DFT results

rev-vdW-DF2 gives bis(N,N'-diisopropylacetamidinato)nickel adsorbed on bare Cu(111) (non-dissociative adsorption, θ = 0.67 nm⁻²) (remark: the same calculation in r2SCAN+rVV10 missed its lab check) an energy of adsorption, negative when adsorption is favorable of -1.90 eV. r²SCAN with HSE06 band edges + a polaron self-interaction correction predicts that the point defect La_Si in zircon (ZrSiO4) (remark: a charge may not be stable; this method missed its lab check on levels) has a zero-phonon line energy E_ZPL for capture of an electron by the defect with charge 0 of 4.27 eV, a Franck–Condon shift for electron capture at charge 0 of 1.00 eV, an average phonon energy ⟨ħω⟩ for electron trapping at a defect of charge 0 of 66 meV, a lower limit of the Huang-Rhys parameter for electron capture at q = 0 of 15.3, a classical electron capture barrier ΔE_b (initial charge 0) of 2.65 eV and a PL band width W(300 K) for electron capture by the 0 state of 0.65 eV. r²SCAN gives interstitial O in α-quartz SiO2 (space group P3221) (charge -2) an O Bader charge (one atom, 3.5 Å from the defect center) of -1.60 e. RPBE on r²SCAN geometries predicts that Co impurity in W (space group Pm-3n) (remark: the same calculation in r2SCAN missed its lab check) has an activation energy for interstitial diffusion at equilibrium, referenced to the most stable site of 4.53 eV. HSE06 on r²SCAN geometries predicts that an O atom (bonded to 2 In, 1 Ga and 1 Zn; 3.74 Å from the defect) at interstitial H (charge +1; as a hydroxyl; nearest metals In at 2.5 Å, In at 2.7 Å, In at 2.7 Å, Ga at 2.7 Å and Ga at 2.8 Å) in InGaZnO4 in the amorphous phase (remark: such values missed their lab check; a learned potential made the glass) has a NQCC C_Q for ¹⁷O of 1.88 MHz. PBE0-D3(BJ)/SMD//B3LYP-D4 gives H3PO4-induced Si–O bond rupture in aqueous solution for the borosilicate glass model SiF3-OB(OH)2 (3 added explicit waters, c(etchant) = 1 mol/L, along the associative path) (remark: this method missed its lab check; the change with temperature is unreliable; rough, as its top isn't a saddle) a decadic logarithm of the Eyring–Polanyi rate per bond in s⁻¹ at 80 °C with etchant at 1 mol dm⁻³ of 6.5 and a decadic logarithm of the Eyring–Polanyi rate per bond in s⁻¹ at 160 °C with etchant at 1 mol dm⁻³ of 5.6. r²SCAN+rVV10 gives a freestanding ZrO2 membrane with (011) faces and 8 cation layers, derived from the polar oIII polymorph (Pca2_1) (polar c axis, OH⁻ groups added to the positive face and H⁺ ions to the negative face, 2 of each per 38 Å² surface cell) (remark: not checked against measurements) a ⟨M–O⟩ bond length of 2-coordinated O at the negative polar (P⁻) termination of 2.04 Å, an avg. O Bader charge (bound to 2 cations, negative polar face) of -1.30 e, a ⟨M–O⟩ bond length of 3-coordinated O at the negative polar (P⁻) termination of 2.15 Å, an avg. O Bader charge (bound to 3 cations, negative polar face) of -1.32 e, an average M–OH distance for OH bridging 2 metal centers on the P− side of 2.22 Å and an average QTAIM charge of OH with 2 cation neighbors at the surface with negative polarization charge of -0.73 e. harmonic transition-state theory on optB88-vdW//rev-vdW-DF2 predicts that the reaction SiI3CH3* → CH3* + SiI3* on Si-terminated C49-TiSi2(021) (axes a < c < b) (remark: the same calculation in rev-vdW-DF2 missed its lab check on barriers; a lower path, on which other bonds change too, may exist; only an estimate, as no saddle converged) has a log10 k_f(200 °C) in s⁻¹ of 6.3, a log10 k_f(300 °C) in s⁻¹ of 7.5, a log10 k_f(400 °C) in s⁻¹ of 8.4 and a log10 of the reaction probability per gas-surface collision at 300 °C of -4.4. PBEsol gives indium-doped TiO2 anatase with interstitial hydrogen (2 In in place of Ti and 2 H_int in 8 formula units) (most stable configuration found, cell and ions fully relaxed, P1 symmetry, ideal anatase axes (a ≤ b), single-domain response at fixed strain, T = 0 K) (remark: the same calculation in r2SCAN+rVV10 missed its lab check) a smallest eigenvalue of the static dielectric tensor of 21.5, a second-largest eigenvalue of the total (electronic + ionic) dielectric tensor of 32.3 and a largest principal component of the total (electronic + ionic) static dielectric tensor of 70.8. r²SCAN predicts that polar orthorhombic (Pca21) ZrO2 with In on 12.5% of the cation sites and Nb on 12.5% of the cation sites (no applied stress, random alloy modelled by one Zr24In4Nb4O64 SQS, single-domain, axis convention: 1 the longest axis, 3 parallel to P on the fluorite-referenced branch) (remark: not checked against measurements) has a piezoelectric strain constant d33 of -2.4 pm/V, a piezoelectric strain constant d31 of -11.3 pm/V, a piezoelectric strain constant d32 of -2.5 pm/V, a piezoelectric strain constant d15 of -7.0 pm/V, a piezoelectric strain constant d24 of 8.9 pm/V and an effective thin-film piezoelectric constant d33,f, clamped in plane, along c of -5.38 pm/V. HSE06 (partly with r²SCAN force constants) + T-matrix and Boltzmann transport predicts that the point defect Be_Si in 4H-SiC (4H structure, h site of the Si sublattice, defect charge -2, 1 × 10^20 defects per cm³, scattering by free carriers omitted, mean over directions) (remark: the same calculation in r2SCAN missed its lab check on dopants that give free carriers; the defect's scattering is probably a little low; the change in the bonds probably reaches beyond the atoms calculated) has a lattice thermal conductivity (T = 300 K, boundary mean free path Λ_b = 20 nm) of 28.9 W/mK, a lattice thermal conductivity (T = 300 K, boundary mean free path Λ_b = 100 nm) of 75.8 W/mK and a lattice thermal conductivity (T = 300 K, boundary mean free path Λ_b = 1000 nm) of 183 W/mK. r²SCAN predicts that Cr_Ni at the (110) APB in AlNi (space group Pm-3m) (fault vector 1/2[1-11], slid laterally off the ideal configuration) has a Bader charge on Cr at the site closest to the fault plane of -0.32 e, a d_NN(Cr), site closest to fault plane of 2.539 Å, a chromium Bader net charge away from the fault (bulk-like site) of -0.34 e, a shortest interatomic distance to Cr at a site far from the fault of 2.56 Å and a relaxation volume Ω_rel in the bulk-like region distant from the fault of 5.5 Å^3. r²SCAN + transition-state theory with r²SCAN vibrations predicts that the Al adatom on Al-terminated D513 Ni2Al3(10-10) (lowest-energy termination, no surface reconstruction) (remark: this method missed its lab check on pure metals' adatoms) has a log10 of the defect diffusion coefficient in cm²/s at 300 °C perpendicular to [010] of -7.8, a log10(δD_s / cm³ s⁻¹) at 100 °C across [010], stoichiometric crystal of -21.2, a log10(δD_s / cm³ s⁻¹) at 300 °C across [010], stoichiometric crystal of -16.9 and a log10(δD_s / cm³ s⁻¹) at 400 °C across [010], stoichiometric crystal of -15.8. r²SCAN+rVV10 gives the etch step Cl2(g) → Cl (held as an anion, near the surface but with no covalent bond to it) + Cl (on a further Si and a further Si), with the surface's Si-Si parted (the first reaction of Cl2 near the Ge-Si back bond of (*Si)2(*SiCl)GeCl; Ge in place of the reacting Si atom) on Cl-terminated Si(100)-(2×1), one Cl per dimer atom (surface unit cell of 1.18 nm²) a ZPVE correction to the activation barrier from the adsorbed state of 0.00 eV, a difference in zero-point vibrational energy between the transition state and the separated reactants of 0.01 eV, a zero-point energy contribution to the adsorption energy prior to reaction of 0.01 eV and a difference in zero-point vibrational energy between the product and the separated reactants of 0.03 eV. rev-vdW-DF2//r²SCAN+rVV10 gives H2O adsorbed on a full inhibitor layer of acetic acid (bound by AcOH + OH* → C2H3O2* + H2O; 3.4 per nm²) on W native oxide, modeled as a-WO3 with 4.1 OH/nm² (1.46 nm² surface unit cell) (remark: r2SCAN+rVV10 missed its lab check on layers' densities and losses; one patch of a glass that a learned potential made) a molecular adsorption energy, E(surface + molecule) − E(surface) − E(molecule) of -0.84 eV. r²SCAN+rVV10 gives the reaction CoCp2 → Co(C5H5)* + C5H5* (CoCp2 = bis(cyclopentadienyl)cobalt) on bare Ru(0001) surface (1.01 nm² surface unit cell) (remark: an unconfirmed saddle) a minimum possible magnitude of the transition state's imaginary frequency of 34 cm-1. r²SCAN gives the Va_O–Va_Sn complex in rutile SnO2 (defect charge of -2) (remark: such values missed their lab check, which had only other elements) an initial-state Sn 3d BE shift vs. pristine bulk (one atom, 2.6 Å from defect center) of -0.33 eV, an initial-state Sn 3d BE shift vs. pristine bulk (one atom, 3.0 Å from defect center) of 0.13 eV, an initial-state Sn 3d BE shift vs. pristine bulk (one atom, 3.9 Å from defect center) of -1.48 eV, an initial-state Sn 3d BE shift vs. pristine bulk (one atom, 4.1 Å from defect center) of -0.95 eV and an initial-state Sn 3d BE shift vs. pristine bulk (one atom, 4.6 Å from defect center) of -1.00 eV. r²SCAN+rVV10 gives a substrate-free Hf0.5Zr0.5O2 film 6 cation layers thick, cut parallel to the (100) plane of the monoclinic P21/c crystal (ordering: alternating Hf/Zr planes, surface substitution: O → 2 F, substitutions per face per cell: 2, cell area: 27 Å²) (remark: not checked against measurements) a cation sublattice layer spacing L1–L2 (L1 at the surface, both faces averaged) of 2.518 Å, a cation sublattice layer spacing L2–L3 (L1 at the surface, both faces averaged) of 2.760 Å and a cation sublattice layer spacing L3–L4 (L1 at the surface, both faces averaged) of 2.307 Å. ωB97M(2) with measured sublimation enthalpies and rev-vdW-DF2's formation energy of the solid predicts that the reaction Ti(CH3)Cl3(g) + 5/2 [AlCl3]2(g) + 15/2 H2(g) → Al3Ti(s) + Al(CH3)Cl2(g) + AlCl(g) + 15 HCl(g) (remark: the same calculation in ωB97M-V missed its lab check) has a reaction enthalpy at 298 K of 18.32 eV. LC-ωPBE-D3(BJ)/SMD//B3LYP-D4 with no outer waters and a literature proton hydration energy predicts that the loss of H⁺ and H2O from the neutral complex [Zn(C2O4)(H2O)4] to form [Zn(C2O4)(OH)(H2O)2]⁻ in water (ligand, in any protonation state: oxalate) (remark: the same calculation in ωB97M-V/SMD missed its lab check; the method's mean absolute error on like measurements is 4.1 log units) has a pK_a at 25 °C of 9.6. PBEsol predicts that interstitial Cl in Al4Ca (space group I4/mmm) (remark: not checked against measurements; a host atom left its site as it relaxed; may depend on the cell's size) has a defect formation energy relative to the lowest-energy Cl site at the Al-rich limit where a native defect becomes spontaneous of 1.24 eV, a defect formation energy relative to the lowest-energy Cl site at the Ca-rich limit where a native defect becomes spontaneous of 1.02 eV and an E_f − E_f,min for Cl sites at mid-range chemical potentials of 0.76 eV. r²SCAN+rVV10 predicts that a capacitor at V = 0 (film: wurtzite Al0.67Sc0.33N (0001), both electrodes: TiN (111) with Ti termination) (8 cation planes thick, ordered alloy with zigzag chains of the rarer cation, at -2% biaxial strain, rock-salt TiN strained to fit the film, abrupt single-domain model, planes counted from the interface that the polarization points away from) (remark: not checked against measurements; the electrode is strained by up to 7.5%) has an avg. cation Bader charge, cation plane no. 7 of 2.22 e and an avg. cation Bader charge, cation plane no. 8 of 1.77 e. r²SCAN with spin–orbit coupling gives BeTa2 (space group I4/mcm) (r2SCAN-relaxed structure) a v_F (Fermi-surface average) of 4.19 ×10⁵ m/s. harmonic transition-state theory on rev-vdW-DF2 gives the dissociation of adsorbed Ta(NH)F5 to adsorbed TaF5 and NH on N-terminated ε-TaN(10-11) (remark: this method missed its lab check on barriers; the barrier may be far too high, as the path may not begin at the reactant's lowest pose) a log10 k_f(200 °C) in s⁻¹ of 6.2, a log10 k_f(300 °C) in s⁻¹ of 7.4, a log10 k_f(400 °C) in s⁻¹ of 8.3 and a log10(k_rev/s⁻¹) at 300 °C, per site at unit coverages of 1.5. rev-vdW-DF2 on r²SCAN+rVV10 geometries gives the reaction Si-H + H2O → Si-OH + H2 of one molecule with one Si-H bond in a-Si:H with 10 at.% H (H12Si108 model) (at one 1.5 Å bond picked as typical, with the attacked Si bonded to 2 H and 2 Si, and the leaving H to 1 Si) (remark: barely checked against measurements; a learned potential made the glass; some cells of the glass have a lower form; probably about 0.2 eV too low, to judge by coupled cluster on molecules) a transition state energy E_TS (referenced to the free gas and pristine glass) of 1.32 eV. HSE06 gives the point defect H_i in w-AlN (charge 0, spin 1/2, about C3v symmetry, nucleus: H with 3 Al at 1.97 Å and 3 N at 2.10 to 2.11 Å, part of the defect and with the most spin) (remark: this charge is never the stable one) a ¹H principal hyperfine coupling constant (smallest in magnitude) of 1156 MHz, a ¹H A-tensor principal component of second-largest magnitude of 1156 MHz and a ¹H principal hyperfine coupling constant (largest in magnitude) of 1156 MHz. transition-state theory on ωB97M-V//r²SCAN+rVV10 predicts that the ligand transfer F* + SiCl2(CH3)2 → Cl* + SiFCl(CH3)2, which hands Cl to a top Al atom (originally bonded to 4 F and 2 O) on glassy AlOF (surface unit cell of 1.39 nm²) (remark: r2SCAN+rVV10 missed its lab check on barriers; a higher saddle may lie on the way; one site of one small amorphous model; the barrier may be largely the molecule's release from another site; the starting site has a lower form) has a log10 of the surface reaction rate constant in s⁻¹ at 150 °C, from the adsorbed state of -1.7, a log10 of the surface reaction rate constant in s⁻¹ at 250 °C, from the adsorbed state of 1.0 and a log10 of the surface reaction rate constant in s⁻¹ at 350 °C, from the adsorbed state of 2.8. PBEsol (partly with r²SCAN force constants) + T-matrix and Boltzmann transport predicts that the point defect O_P in zinc-blende AlP (1×10²⁰ cm⁻³ defects in the +1 charge state, O displaced from the lattice site on relaxation, without phonon–carrier scattering) (remark: the same calculation in r2SCAN missed its lab check on dopants that give free carriers; the defect's scattering is probably a little low) has a lattice thermal conductivity (T = 300 K, boundary mean free path Λ_b = 20 nm) of 8.85 W/mK, a lattice thermal conductivity (T = 300 K, boundary mean free path Λ_b = 100 nm) of 16.5 W/mK and a lattice thermal conductivity (T = 300 K, boundary mean free path Λ_b = 1000 nm) of 27.4 W/mK. CCSD(T)//PBE0-D3(BJ) predicts that the gas-phase reaction Zr(SiH3)(OMe)3 → Zr(SiH3)(OMe)2 + OMe (remark: not checked against measurements) has a bond dissociation enthalpy (BDE) at 298 K of 505.7 kJ mol⁻¹. B2GP-PLYP-D3(BJ)//ωB97X-D3(BJ) gives the gas-phase ion-pair formation e⁻ + SiCl(OH) → SiCl⁺ + OH⁻ + e⁻ (remark: not checked against measurements) a thermochemical onset at 0 K of 10.80 eV. a collision-limit estimate on CCSD(T)//PBE0-D3(BJ) gives the gas-phase reaction AlH3(C2H4) → AlH3 + C2H4 (remark: not checked against measurements) a log10(k∞,max/s⁻¹) at 200 °C of 11.9, a log10(k∞,max/s⁻¹) at 300 °C of 12.6 and a log10(k∞,max/s⁻¹) at 400 °C of 13.0. a mean-field microkinetic model on r²SCAN+rVV10//rev-vdW-DF2 (worse than guessing on published processes) predicts that thermal ALD of RuSi on Ru/Si-terminated CsCl-type RuSi(110) from Ru(CO)5, then SiHCl3, then H2 (doses: 10 Pa for 2 s then 100 Pa for 10 s then 100 Pa for 10 s, with 5 s purges) (remark: this model missed its lab check; growth from the precursor alone may be false; the model has no sink for the precursor's carbon, so any that stays limits growth; unlimited, CVD-like growth from an endless supply of gas, off the film's composition, with solid C favoured; not yet steady) has a net number of Ru atoms deposited per unit area per cycle at 100 °C of 0.34 atoms/nm² and a net number of Si atoms deposited per unit area per cycle at 100 °C of 0.021 atoms/nm².